r²SCAN gives Rb2KOsO4 (I4/mmm) a largest atomic magnetic moment of 0.33 Bohr magnetons, a saturation magnetization of 0.00 T and a FM stabilisation energy against the most favourable competing order of -1 meV per magnetic atom.
r2SCAN+U predicts that Fe3SbAs2O12 (P21/c, no. 14) has a largest atomic magnetic moment of 4.00 Bohr magnetons, a saturation magnetization of 0.00 T and a FM stabilisation energy against the most favourable competing order of -72 meV per magnetic atom.